DFT results

We ran r²SCAN on HSE06 geometries on vanadium on the silicon site next to fluorine on the carbon site in 4H-carborundum (4H polytype, charge +2, spin 1, on the hexagonal site of C and the quasi-cubic site of Si, about C1 symmetry, nucleus: Si with 4 C at 1.85 to 1.91 Å, 3.1 Å from the atom with the most spin, mean of 2 alike) (remark: the isotropic part lacks core polarization) and found that its Fermi-contact hyperfine coupling a for silicon-29 is -15.7 MHz and its anisotropic ²⁹Si hyperfine constant b (A∥ = a + 2b) is -0.89 MHz.